Crystal & System & Method & Remark & Result \\
\hline
H-terminated Si(100)-(2×1), one H per surface dimer atom & reaction MoOF4 → MoOF4* (in which the surface's Si-H bond parts), 1.18 nm² slab cell, gas phase at 10 Pa & transition-state theory on rev-vdW-DF2//r²SCAN+rVV10 & this method missed its lab check on sticking probabilities; a higher saddle may lie on the way; a spin crossing wasn't calculated; an electron probably moves on adsorption; its electronic state is in doubt; the path was followed in a higher electronic state; with estimated vibrations & log10 of the rate constant of the reaction from the adsorbed state in s⁻¹ (250 °C) 0.6 \\
a-SiO2 with an OH site density of 4.1 sites/nm² & reaction [C4H10O2Si]H* + MoO2Cl2 → [C4H10O2Si]MoO2Cl* + HCl at a full inhibitor layer of butyltrihydroxysilane (bound by Si(nBu)(OH)3 + H* → SiC4H11O2* + H2O; 2.8 per nm²), less one molecule per cell,, A = 1.45 nm² per cell & r²SCAN+rVV10 & an unconfirmed saddle; one patch of a glass that a learned potential made; the slab has a lower form & reacting H-Cl distance at the transition state 1.46 Å; reacting Mo-O distance at the transition state 2.00 Å; reacting O-H distance at the transition state 1.32 Å; reacting Mo-Cl distance at the transition state 2.89 Å \\
gaseous Zr(NH2)(NMe2) & name: amido(dimethylamido)zirconium & r²SCAN-D4//ωB97X-D3(BJ) & not checked against measurements; a ground state's spin is unsure & adiabatic ionization energy 5.60 eV; vertical electron affinity 0.29 eV; adiabatic electron affinity 0.38 eV \\
solid Cu(C7H10)(tfac) (C7H10 has SMILES C=C(C)C#CCC) & molecular crystal, space group P-1, 2 formula units per primitive cell & r²SCAN-D4//rev-vdW-DF2 & the same calculation in rev-vdW-DF2 missed its lab check on differences between like compounds; melting and decomposition are ignored; this method overstates metal-organics' vapor pressures, on average over tenfold & log10 of the vapor pressure in Pa (25 °C) -1.6; log10 of the vapor pressure in Pa (50 °C) -0.1; log10 of the vapor pressure in Pa (100 °C) 2.3; log10 of the vapor pressure in Pa (150 °C) 4.2; sublimation temperature at a vapor pressure of 1 Torr 368 K \\
β-ZrF4(100) & reaction Zr* + 4 F* + 3 Hhfac(g) → Zr vacancy + ZrF(hfac)3(g) + 3 HF(g) at a top Zr atom (originally bonded to 6 F), 1.54 nm² cell & rev-vdW-DF2//r²SCAN+rVV10 & r2SCAN+rVV10 missed its lab check on which materials etch & overall reaction energy per atom removed 2.37 eV \\
a-InGaZnO4 at a low density of 5.24 g/cm³ & O atom (bonded to 1 In and 2 Zn; to 1 In and 3 Zn without the defect; 3.91 Å from the defect) at interstitial H (charge +1; as a hydroxyl; nearest metals Zn at 2.4 Å, Zn at 2.4 Å, In at 2.7 Å, In at 2.7 Å and In at 2.7 Å) & r2SCAN meta-GGA & such values missed their lab check; a learned potential made the glass & quadrupole coupling C_Q of ¹⁷O 4.18 MHz; field-gradient asymmetry η 0.19 \\
amorphous InGaZnO_x (In/Ga/Zn molar ratio 4/1/1) & O atom (neighbours Ga at 1.97 Å (which has 5 O), Zn at 2.12 Å (5 O), In at 2.19 Å (5 O), In at 2.23 Å (6 O)), melt-quench model no. 4, without defects & r²SCAN ΔSCF & not checked against measurements; a learned potential made the glass & core-level O 1s binding-energy shift (relative to its element's mean in the defect-free film) 0.13 eV \\
CH3CNHCH3 adsorbed on the Ru(0001) surface & - & RPBE//rev-vdW-DF2 & the same calculation in rev-vdW-DF2 missed its lab check & formation energy (against CH4(g), NH3(g) and H2(g)) 3.27 eV \\
clean RuAl(110) & N atom (bonded to 3 F, and to Ru of the surface) of intact adsorbed NF3, areal coverage of 1.00 per square nanometer & PBEsol ΔSCF on r²SCAN+rVV10 geometries & its lab check passed, but had no case like this; at best metastable, as a reacted form is lower & core-level N 1s binding energy (from the Fermi level, calibrated to one measured line) 404.00 eV \\
gas-phase dissociative electron attachment e⁻ + AlCl3(SMe2) → AlCl3⁻ + Me2S & - & B2GP-PLYP-D3(BJ)//ωB97X-D3(BJ) & not checked against measurements & thermochemical threshold energy at 0 K -0.01 eV \\
the gas-phase dissociative electron attachment e⁻ + AlH(OSiH3) → Al(OSiH3) + H⁻ & - & CCSD(T)//ωB97X-D3(BJ) & not checked against measurements & thermochemical threshold energy at 0 K 0.69 eV \\
GaN (wurtzite), Li content 12.5% and Nb content 12.5% of cation sites & stress-free, Ga36Li6Nb6N48 SQS supercell, one configuration & r²SCAN+rVV10 & the gap is narrow, which makes responses unsure & mean Born effective charge of N (perpendicular to c) -2.70 e; mean Born effective charge of N (along c) -2.93 e \\